At the r2SCAN meta-GGA level, the (10$\bar{1}$0) surface of intermetallic ThIrAl (space group P$\bar{6}$2m) (18.5-Å-thick slab) shows a specific surface energy of 1.6 J/m². According to r²SCAN+rVV10, a neutral tantalum antisite on the scandium site ($\mathrm{Ta_{Sc}}$) in scandium orthotantalate (space group P2/m) (cell size N$_{atoms}$ = 24) has a total spin moment m$_s$ of the cell of 2 Bohr magnetons and a largest atomic spin magnetic moment of 0.365 Bohr magnetons.